Calculated properties

With r²SCAN on HSE06 geometries, we obtain for a C-on-N substitution paired with a N-on-O antisite (CN–NO) in sinoite (disilicon dinitride oxide) (charge +1, spin 1/2, about C1 symmetry, nucleus: N with 1 C at 1.48 Å and 2 Si at 1.71 to 1.87 Å, part of the defect and with the most spin) a quadrupole coupling eQVzz/h of ¹⁴N of -3.21 MHz and a net spin on the atom (in its Voronoi cell) of 0.433 electrons. With r²SCAN on HSE06 geometries, we obtain for N on B's site next to interstitial H in h-BN (P63/mmc) (at the measured lattice, charge -2, spin 1/2, about C1 symmetry, nucleus: N with 3 B at 1.43 to 1.47 Å, 3.06 Å from the atom with the most spin) (remark: the sign means little, as η is near 1) a quadrupole coupling eQVzz/h of ¹⁴N of 0.22 MHz. Calculations on an As-on-N substitution paired with a Mn-on-Ga substitution (AsN–MnGa) in GaN (gallium mononitride) (charge +1, spin 3/2, about Cs symmetry, nucleus: N with 1 Mn at 1.90 Å and 3 Ga at 1.98 Å, 1.9 Å from the atom with the most spin) with r²SCAN on HSE06 geometries yield a quadrupole coupling eQVzz/h of ¹⁴N of 0.94 MHz and a net spin on the atom (in its Voronoi cell) of -0.036 electrons. With r²SCAN on HSE06 geometries, we obtain for a Ca-on-Y substitution paired with a N-on-O substitution (CaY–NO) in cubic yttrium sesquioxide (#206) (charge -1, spin 1/2, on the Y site with 6 O at a mean 2.28 Å, about C1 symmetry, nucleus: N with 3 Y at 2.27 to 2.34 Å and 1 Ca at 2.51 Å, part of the defect and with the most spin) a quadrupole coupling eQVzz/h of ¹⁴N of 6.42 MHz and a net spin on the atom (in its Voronoi cell) of 0.864 electrons. With r²SCAN on HSE06 geometries, we obtain for a Mg-on-Al substitution paired with a N vacancy (MgAl–VN) in AlN (aluminium nitride) (charge -1, spin 1/2, about Cs symmetry, nucleus: N with 4 Al at 1.88 to 1.90 Å, 1.9 Å from the atom with the most spin) a quadrupole coupling eQVzz/h of ¹⁴N of -0.06 MHz and a net spin on the atom (in its Voronoi cell) of 0.055 electrons. With r²SCAN on HSE06 geometries, we obtain for a Cd-on-Si substitution (CdSi) in beta-trisilicon tetranitride (charge 0, spin 1, about Cs symmetry, nucleus: N with 3 Si at 1.72 to 1.73 Å, 4.8 Å from the atom with the most spin, mean of 2 alike) a quadrupole coupling eQVzz/h of ¹⁴N of -1.98 MHz and a net spin on the atom (in its Voronoi cell) of 0.060 electrons.